PBEsol predicts that ZrTi2Ni3Si3 in P3m1 (+3% biaxial strain in the (0001) plane) (remark: doubtful) has an ε_s of 28.4. r²SCAN predicts that Ti2HfSb in P4/mmm, no. 123 (at the lattice parameters of Ti2NbSb) has a D(E) averaged from about 0.2 eV below to about 0.2 eV above E_F of 1.019 states/eV per atom, a mean Fermi velocity ⟨v_F⟩ of 2.585 10⁵ m/s, a free-carrier plasma energy averaged over all directions of 3.347 eV, an intraband plasma energy for polarisation parallel to the basal plane of 3.228 eV, a ħω_p,c of 3.573 eV and a direction-averaged resistivity scaling figure of merit (ρ_0λ) of 12.90 10⁻¹⁶ Ω m². r²SCAN predicts that ZrVBi in I4/mmm, no. 139 has an average volume per atom of 21.8 A^3/atom. HSE06 gives anti-ThCr2Si2-type La2BiO2 (sheared by +2.25% between the [001] and [100] axes) a calculated band gap of 0.00 eV.